Simulation summary

orthorhombic Cs$_{2}$PdTe$_{2}$ [Immm] was studied in PBEsol, where its volume equals 37.1 Å³/atom.
Within PBEsol, tetragonal YFe$_{2}$Ge$_{2}$ [I4/mmm] (remark: doubtful: it relaxed to a cell whose proportions differ from the given one's by over 8%) is found to have a net magnetic moment of 0.24 μB/atom.
monoclinic Cd$_{3}$Zn$_{3}$TeS$_{3}$Se$_{2}$ [Cm] was studied in GW (G₀W₀@r²SCAN), where its calculated smallest direct gap equals 1.932 eV.
Within MACE-MPA-0 (machine-learned potential), orthorhombic Ni$_{5}$Al [Pmmn] is found to have a lowest optical phonon at the zone centre (negative if imaginary) of 85.87 cm⁻¹.
orthorhombic ZrCuSn [Pnma] was studied in PBEsol, where its volume equals 18.2 Å³/atom.
W3MoCu2Al10 [P4/mmm] (+0.5% biaxial strain in the (001) plane) was studied in PBEsol, where its energy relative to the unstrained cell equals 0.808 meV/atom and its mean in-plane stress, positive in tension equals 1.872 GPa.
Within rSCAN, orthorhombic Hf$_{3}$MoCo$_{2}$Ge$_{3}$ [Amm2] is found to have a density of states within about 0.2 eV of the Fermi level of 0.504 states/eV per atom.
Within r2SCAN, rhombohedral molybdenum sesquioxide (Mo$_{2}$O$_{3}$) [R$\bar{3}$c] is found to have a lattice constant a of 4.651 Å, a lattice constant c of 16.82 Å, a density of 7.584 g/cm³, a mean distance to the nearest neighbour of 2.051 Å, a shortest distance from O to its first shell of neighbours of 2.051 Å and a longest distance from O to its first shell of neighbours of 2.130 Å.
Within PBEsol+DMFT, Mn2ZnGa [P4/mmm] is found to have a largest lasting moment of a d shell in the paramagnet of 2.714 μB and a largest instantaneous moment of a d shell of 3.071 μB.
Within BEEF-vdW, β-UCdO$_{4}$ (ε_[001] = +2.4%, uniaxial) is found to have an energy relative to the unstrained cell of 5.631 meV/atom and a uniaxial stress, positive in tension of 4.978 GPa.
orthorhombic Sn$_{3}$Ge$_{4}$Si$_{3}$ [Imm2] ((001) in-plane biaxial strain of -0.75%) was studied in r2SCAN, where its calculated smallest direct gap equals 0.360 eV.
Within HSE06, rhombohedral LiIrSi$_{2}$O$_{6}$ [R3] is found to have a mean electron effective mass of 0.63 m_e.
Within PBEsol, orthorhombic dimagnesium titanate (Mg$_{2}$TiO$_{4}$) [Imma] ((010) in-plane biaxial strain of -0.8%) is found to have an energy relative to the unstrained cell of 1.342 meV/atom and a mean in-plane stress, positive in tension of -2.236 GPa.
Within GAM, β-manganese(II) pyrovanadate (-2.4% equibiaxial strain in (001), other strain components zero) is found to have a net magnetic moment of 0.91 μB/atom.
Experimentally, unstrained TiO2 (anatase, I41/amd) has a hole mass of 0.8 m_e (298 K). titania(B) [C2/m] (ε_[100] = +0.5%, uniaxial) was studied in PBEsol (remark: doubtful), where its hole mass (harmonic mean over directions) equals 3.857 m_e.
Within LDA, tetragonal niobium(IV) fluoride (NbF$_{4}$) [I4/mmm] ((001) in-plane biaxial strain of +1%) is found to have a density of states within about 0.2 eV of the Fermi level of 0.650 states/eV per atom, an energy relative to the unstrained cell of 2.925 meV/atom and a mean in-plane stress, positive in tension of 3.725 GPa.